At the r²SCAN with HSE06 band edges level, lead-site iridium in tetragonal perovskite PbTiO3 shows a zero phonon line (electron capture at charge 0) of 1.77 eV, a relaxation energy (electron capture at charge 0) of 0.80 eV, a mean phonon energy (electron capture at charge 0) of 61 meV, a lower bound on the Huang Rhys factor (electron capture at charge 0) of 13.1, a classical barrier to nonradiative capture (electron capture at charge 0) of 0.30 eV and an emission width at 300 K (electron capture at charge 0) of 0.57 eV.
According to RPBE//rev-vdW-DF2, the reaction cyclo[CH2CH2CH2CHCH2CH2CHCH]* → cod* + H* on Al/Cu-terminated η2-CuAl(001) (axes b < c < a) (cod: 1,5-cyclooctadiene) (remark: not checked against measurements) has a reaction energy (each species adsorbed separately) of 0.16 eV.
According to HSE06 on r²SCAN geometries, an O atom (bonded to 2 Ga and 1 Zn; 2.78 Å from the defect) at an O vacancy holding two H (charge +2; as one H on metal and a hydroxyl; the missing O was bonded to 2 Ga and 1 Zn; nearest metals Zn at 1.7 Å, Ga at 1.8 Å, Ga at 3.1 Å, Ga at 3.3 Å and Ga at 3.3 Å) in amorphous GaZnO_x (Ga/Zn = 2/1) (remark: such values missed their lab check; a learned potential made the glass; includes a lasting rearrangement of the glass) has a quadrupole coupling C_Q of ¹⁷O of 6.06 MHz.
According to BEEF-vdW on rev-vdW-DF2 geometries, an ordered monolayer of the phosphonic acid C10H6F17O3P (R-PO(OH)2 → RPO3H* + H*, R = 1H,1H,2H,2H-perfluorodecyl, H* on a surface anion) on bare tetragonal SrTiO3(001), TiO2-ended (remark: not checked against measurements; a small difference, which magnifies errors) has a reaction energy per added molecule (on going from 1.65 to 2.20 per nm², negative if favourable) of -2.9 eV and a reaction energy per added molecule (on going from 2.20 to 3.30 per nm², negative if favourable) of -3.7 eV.
At the r²SCAN ΔSCF on r²SCAN+rVV10 geometries level, a C atom (in C4H12NO3Si; bonded to 3 H and C; C-C 1.51 Å) of the adsorbed product of the step O-SiH2(NEt2)* + O3 → O-SiH2(NEtCHMe-OOOH)* (earlier: SiH2(NEt2)2 binds at O-H and loses NEt2 as HNEt2) on (101) surface of α-cristobalite SiO2 with a single-silanol density of 4.9 nm⁻² (θ = 0.61 nm⁻²) (remark: not checked against measurements; the product may have lower forms) shows a core-level C 1s binding-energy shift (relative to C bonded to 3 H and C in gaseous SiH2(NEt2)2) of 0.62 eV, an initial-state part of the C 1s shift (relative to C bonded to 3 H and C in gaseous SiH2(NEt2)2) of 0.98 eV and a final-state (screening) part of the C 1s shift (relative to C bonded to 3 H and C in gaseous SiH2(NEt2)2) of -0.36 eV.
According to RPBE//r²SCAN+rVV10, the reaction HF(g) → F(surface) + 1/2 H2(g) on Nb(110) surface carrying 9.8 adsorbed fluorine atoms per nm², with no termination before adsorption (0.92 nm² slab cell) (remark: r2SCAN+rVV10 missed its lab check) has a mean reaction energy (from zero up to this coverage) of -1.67 eV.
According to r²SCAN+rVV10//rev-vdW-DF2, the reaction Al(C2H5)(dmap)* → Al(C2H5)* + dmap* on Al/Cu-terminated θ-CuAl2(101) (dmap: 1-dimethylamino-2-propoxide) (remark: the same calculation in rev-vdW-DF2 missed its lab check) has an activation barrier from the adsorbed reactant of 1.58 eV.
At the r²SCAN+rVV10 level, isolated Zr atom on substrate-free 1T-PtSe2 single layer with a cross-layer Se vacancy pair on nearest-neighbour top and bottom sites (remark: this method missed its lab check; at its deepest site the atom has taken the place of one Pt, which it pushed off; a lower state that displaces an atom of the sheet isn't counted) shows a binding energy (at its deepest site, against the free atom, positive if bound) of 8.00 eV, an energy relative to bulk Zr (at its deepest site) of -2.05 eV and an energy relative to an adatom on the pristine sheet (at its deepest site) of -4.40 eV.
At the PBEsol (partly with r²SCAN force constants) + T-matrix and Boltzmann transport level, boron-site copper in zinc-blende BP (F-43m, #216) (-2 charge state, 1 × 10²⁰ defects per cm³, excluding phonon scattering by free carriers) (remark: the same calculation in r2SCAN missed its lab check on dopants that give free carriers; from a small supercell, whose images affect the defect strongly) shows a mean phonon-defect scattering rate from the mass change alone (1.5 THz) of 0.12 ns⁻¹, a mean phonon-defect scattering rate from the mass change alone (2 THz) of 0.43 ns⁻¹, a mean phonon-defect scattering rate from the mass change alone (3 THz) of 3.0 ns⁻¹, a mean phonon-defect scattering rate from the mass change alone (4 THz) of 18 ns⁻¹, a mean phonon-defect scattering rate from the mass change alone (6 THz) of 180 ns⁻¹ and a mean phonon-defect scattering rate from the mass change alone (8 THz) of 74 ns⁻¹.
According to ωB97M-V//ωB97X-D3(BJ), the gas-phase dissociative electron attachment e⁻ + Sn(OH)(iPr-amd) → Sn(OH)⁻ + iPr-amd (iPr-amd: N,N'-diisopropylacetamidinato) (remark: not checked against measurements) has a thermochemical threshold energy at 0 K of 2.78 eV.
At the r²SCAN+rVV10 level, a Mg adatom on Ag(111) (remark: this method missed its lab check on metal adatoms) shows an adsorption energy from the free atom (negative if bound) of -1.534 eV.
According to r²SCAN+rVV10, a slab model of the tetragonal HfO2 (110) surface (P42/nmc, free-standing, 6 cation layers) (Miller indices referred to a 3.6 × 3.6 × 5.2 Å cell, 2 NH3 adsorbed per 26 Å² surface cell on each side) (remark: not checked against measurements; it may have no barrier to the lower form; only metastable) has a change from the bulk in the spacing between cation layers 1 and 2 (counted from the surface, mean of both faces) of -1.5 %, a change from the bulk in the spacing between cation layers 2 and 3 (counted from the surface, mean of both faces) of 0.6 % and a change from the bulk in the spacing between cation layers 3 and 4 (counted from the surface, mean of both faces) of 0.1 %.
According to r²SCAN with HSE06 band edges, Ca on Zn's site in MgZn3Se4 (P-43m) (an ordered alloy) has an only stable charge of 0.00 e.
According to PBE0-D3(BJ)/SMD//B3LYP-D4, the attack of two HF on the Si–N bond of Si(OSiH3)(NH2)2–NHSiH3 (SiON cluster model) in water (microsolvated by 3 additional H2O, c(preassociated etchant) = 1 mol/L, associative path) (remark: this method missed its lab check; probably overstates the barrier, as another protonated group would leave first; another path, with a much lower barrier, may be taken instead; ωB97M-V's Si-N barriers are far below those from measured etch rates) has a Gibbs energy barrier at 25 °C (largest rise from the reactants or any minimum reached first) of 25.3 kJ/mol and a log10 of the Eyring rate per bond in s⁻¹ (25 °C, 1 mol/L of preassociated etchant) of 8.4.
According to DFT-PBEsol, the band of the Si-H stretch of SiH bonded to three C (the higher in wavenumber of 2 such; 2 modes per cell) beside the reacting site before the step SiH4(g) → SiH3* + H* (at two bonded surface atoms (bare Si and bare C)) on otherwise H-passivated (11-20) surface of 4H-SiC (1.1 nm² per periodic cell) (remark: not checked against measurements) has an infrared intensity (per cell, field normal to the surface) of 35 km/mol.
At the rev-vdW-DF2 on r²SCAN+rVV10 geometries level, one Sc atom on free-standing monolayer 1T-HfS2 with one S vacancy in the upper face (remark: the same calculation in r2SCAN+rVV10 missed its lab check; a site away from the opening is lower) shows a binding energy (at its deepest site, against the free atom, positive if bound) of 4.21 eV and an energy relative to an adatom on the pristine sheet (at its deepest site) of 0.20 eV.
At the DFT-r2SCAN level, diffusion of the interstitial Cu along the Σ3 (111)[1-10] symmetric tilt grain boundary in rock-salt TiN (remark: not checked against measurements) shows a segregation energy from the same defect in bulk TiN (negative if bound) of -0.15 eV.
According to DFT-r2SCAN, H bound to the Si vacancy in MoSi2 (I4/mmm, #139) (hydrogen with 1 Mo and 4 Si in its coordination shell) has a shortest H-Mo distance of 1.76 Å, a shortest H-Si distance of 2.26 Å and a distance of H from the nearest ideal Si site (a vacated one) of 0.89 Å.
According to PBEsol on HSE06 geometries, aluminum-site hafnium neighboring aluminum-site hafnium in AlN (charge +1, spin 1/2, about Cs symmetry, nucleus: Al with 4 N at 1.88 to 1.90 Å, 5.34 Å from the atom with the most spin) has a quadrupole coupling eQVzz/h of ²⁷Al of 1.61 MHz and a net spin on the atom (in its Voronoi cell) of 0.004 electrons.
At the ωB97X-D3(BJ) level, the transition state of the gas-phase ligand exchange Rh(C2H4)2(acac) + GeH4 → RhH(C2H4)2 + GeH3OC(CH3)(CHC(CH3)(O)) (singlet path, step 2 of 2; acac: acetylacetonate) shows a magnitude of the imaginary frequency of 143 cm-1, a Rh-Ge distance (additional bond between the two reactants) of 2.64 Å, a Rh-Ge Mayer bond order (additional bond between the two reactants) of 0.46 and a total Hirshfeld charge on the first reactant's atoms of 0.01 e.
According to HSE06 on r²SCAN geometries, an In atom (neighbours O at 2.11, 2.12, 2.14, 2.19, 2.24 and 2.38 Å; nearest metal In at 3.13 Å; 4.39 Å from the defect) at an O vacancy with one H 2.0 Å away (charge 0; as H on metal; the missing O was bonded to 3 In and 1 Zn; the metals nearest to the vacant site are In at 1.9 Å, Ga at 1.9 Å, In at 2.5 Å, In at 3.0 Å and Zn at 3.0 Å) in amorphous In-Ga-Zn-O (In:Ga:Zn = 4:1:1) (remark: not checked against measurements; a learned potential made the glass; the structure isn't a minimum in HSE06; it may ionize in a larger cell; this method's Ga and In couplings were 30 to 70% too small in two measured radicals; the isotropic part lacks core polarization; this form is never the stable one in HSE06) has an isotropic ¹¹⁵In hyperfine coupling of 34.9 MHz, a principal ¹¹⁵In hyperfine value (smallest in size) of 34.1 MHz, a principal ¹¹⁵In hyperfine value (middle in size) of 34.4 MHz and a principal ¹¹⁵In hyperfine value (largest in size) of 36.2 MHz.
At the DD-r²SCAN level, gallium-site osmium in GaAs (spin magnetic moments of 0 and 1 μB in charge states +1 and 0, respectively) (remark: such values missed their lab check) shows a vertical emission energy if radiative (electron capture at charge +1) of 0.44 eV, a vertical photoionization energy (electron release from charge 0) of 0.74 eV, a vertical emission energy if radiative (hole capture at charge 0) of 0.61 eV and a vertical photoionization energy (hole release from charge +1) of 0.91 eV.
At the DD-PBE0 on HSE06 geometries level, hafnium-site rhodium in HfZrO4 (Pc, #7) (polar orthorhombic phase, Hf and Zr in alternate (001) planes, charge -2, spin 1/2, about C1 symmetry, nucleus: O with 2 Zr at 2.05 to 2.17 Å and 1 Hf at 2.09 Å, 2.64 Å from the atom with the most spin) (remark: the sign means little, as η is near 1) shows a quadrupole coupling eQVzz/h of ¹⁷O of 1.47 MHz.
At the LAK ΔSCF on r²SCAN geometries level, a Hf atom (bonded to 5 O at 2.05 to 2.22 Å; 2.1 Å from the defect's centre; 2.8 Å into the monoclinic HfO2(001) from the electrode's outer plane) at an O vacancy (4.5 Å into the monoclinic HfO2(001) from the electrode's outer plane) in a stack of monoclinic HfO2(001) between TiN(111) electrodes (remark: atoms' shifts narrowly missed their lab check; one small model of the interface; a final state screened by an electron from the metal, up to 1 eV under the poorly screened one; the oxide's binding energies are probably too high) shows a difference of the Hf 4f binding energy from that of gaseous HfF4 (the solid's counted from the Fermi level, and the gas's from the vacuum level) of -8.89 eV.